DFT results

cubic Cs2TlAsBr6 (Fm-3m)
functional: r2SCAN+rVV10
nearest-neighbour bond length d(As–Br): 2.64 Å
nearest-neighbour bond length d(Tl–Br): 3.04 Å
nearest-neighbour bond length d(Cs–Br): 4.02 Å

orthorhombic CoZnSb (cobalt zinc antimonide) (Pnma)
functional: r²SCAN
nearest-neighbour bond length d(Co–Zn): 2.49 Å
nearest-neighbour bond length d(Co–Sb): 2.56 Å

cubic intermetallic YPdCu4 (F-43m)
functional: r²SCAN
NN Cu–Cu separation: 2.46 Å
nearest-neighbour bond length d(Pd–Cu): 2.91 Å
nearest-neighbour bond length d(Y–Cu): 2.91 Å

Ag5InSn (P4/mmm)
functional: r²SCAN
nearest-neighbour bond length d(Ag–Sn): 2.82 Å
NN Ag–Ag separation: 2.92 Å
nearest-neighbour bond length d(Ag–In): 2.92 Å

orthorhombic La3ScTe4 (lanthanum scandium telluride) (Cmmm)
functional: r2SCAN+rVV10
nearest-neighbour bond length d(Sc–Te): 3.03 Å
nearest-neighbour bond length d(La–Te): 3.17 Å

trigonal intermetallic Sc3Ni8Sn (P3m1)
functional: r²SCAN
NN Ni–Ni separation: 2.38 Å
nearest-neighbour bond length d(Sc–Ni): 2.77 Å
nearest-neighbour bond length d(Ni–Sn): 2.78 Å

rhombohedral CeCr4Se8 (cerium chromium selenide) (R-3m)
functional: r²SCAN
nearest-neighbour bond length d(Cr–Se): 2.51 Å
nearest-neighbour bond length d(Ce–Se): 2.86 Å

monoclinic Hf4S (hafnium sulfide) (P2/c)
functional: r²SCAN
nearest-neighbour bond length d(Hf–S): 2.50 Å